First-principles data

With PBEsol, we obtain for the (010) surface of HfMoAs4 (Cm) (8.4 Å film) a mean nearest-neighbour (NN) spacing of 2.548 Å, a distance between the top and bottom atomic planes of the slab of 7.038 Å and a minimum atomic pair distance r_min of 2.441 Å.
Calculations on the ordered HgSe0.5Te0.5 (11-20) surface (R3m, No. 160) (slab thickness = 9.0 Å) with PBEsol yield a mean nearest-neighbour (NN) spacing of 2.650 Å, a distance between the top and bottom atomic planes of the slab of 7.508 Å and a minimum atomic pair distance r_min of 2.603 Å.